PET-OMat-S+D3(BJ) (machine-learned potential) gives Al2GaP2As (P3m1) a ΔHf of -0.5 eV atom⁻¹. GGA-PBE predicts that rhombohedral Al1 Ga3 In4 O12 (R3, rhombohedral) has a ΔHf of -1.8 eV atom⁻¹. DFT-LDA gives orthorhombic Cd2 Hg1 S1 Te2 (Imm2, orthorhombic) a ΔHf of -0.3 eV atom⁻¹. r2SCAN+rVV10 gives a sheet of SnGeBi4Te8 (C2/m) (1 layer) (remark: doubtful: it includes the strain energy of another functional's geometry) a ΔHf of -0.2 eV atom⁻¹. DFT-LDA predicts that tetragonal As1 Be1 Li1 (P4/nmm, tetragonal) has a ΔHf of -0.5 eV atom⁻¹. GGA-PBEsol predicts that orthorhombic Ca3 F6 Mg1 O1 (Pmn21, orthorhombic) has a ΔHf of -3.6 eV atom⁻¹. r2SCAN meta-GGA gives monoclinic N1 Nb1 O1 (C2/m, monoclinic) (remark: doubtful: it includes the strain energy of another functional's geometry) a ΔHf of -2.0 eV atom⁻¹. PET-OMat-S (machine-learned potential) gives monoclinic Ge1 Si1 Sn1 (C2/m, monoclinic) a ΔHf of 0.1 eV atom⁻¹.